Formula, Symmetry, Theory, E_form [eV atom⁻¹]
PbErInCl6, P-31c, r²SCAN+rVV10, -1.87